Mg8SbAs3N2 in Amm2, No. 38 / hybrid DFT (HSE06) / computed E_gap: 0.00 eV
YNiSiN in P4/nmm, No. 129 / r²SCAN+rVV10 / computed E_gap: 0.00 eV
Mg6S5Se in C2/m, No. 12, (010)-oriented surface, 16.6-Å-thick slab / hybrid DFT (HSE06) / computed E_gap: 2.64 eV
Pd4AgO8 in C2/m, No. 12 / hybrid DFT (HSE06) / computed E_gap: 0.00 eV
Sc2NiCu6 in C2/m, (100) surface, 10.9 Å film / v2-sregTM / computed E_gap: 0.00 eV
RbReO4 in I41/a, (001) surface, 16.2 Å film / hybrid DFT (HSE06) / computed E_gap: 5.96 eV
La4NP2Bi in Cmcm, No. 63 / hybrid DFT (HSE06) / computed E_gap: 0.00 eV
Ba4Sn3GeO12 in P1, No. 1 / r²SCANh / computed E_gap: 3.75 eV
Ga3SiSn4Bi4 in Cm, No. 8 / hybrid DFT (HSE06) / computed E_gap: 0.00 eV
V6W5Mo in Immm, No. 71, (001)-oriented surface, 6.4-Å-thick slab / r²SCAN+SOC / computed E_gap: 0.00 eV
Hf2B3C in Imm2 / mBEEF / computed E_gap: 0.00 eV
V2Mn3CoSi2 in R3m, No. 160, (11-20)-oriented surface, 3.9-Å-thick slab / DFT (r2SCAN) (remark: doubtful) / computed E_gap: 0.00 eV
Bi2SbGaTe6 in Pm, No. 6, two-dimensional structure, 2 layers thick / hybrid DFT (HSE06) / computed E_gap: 0.43 eV
WIr2Al in P4/mmm, No. 123, (110)-oriented surface, 6.0-Å-thick slab / HSE12s+SOC / computed E_gap: 0.00 eV
TmAl3 in Pm-3m, No. 221 / hybrid DFT (HSE06) / computed E_gap: 0.00 eV
Hg3STe2 in Imm2, (100) surface, 6.7 Å film / DFT (r2SCAN) / computed E_gap: 1.05 eV